pyridine adsorbed on amorphous SiO2 with 4.1 OH per nm² (adsorbed as the whole molecule, 0.69 per square nanometre) was studied in ωB97M-V//r²SCAN+rVV10 (remark: the same calculation in r2SCAN+rVV10 missed its lab check; one small patch, and a learned potential made the glass; the surface is metastable, as it has a lower form), where its adsorption energy (negative if bound) equals -1.12 eV.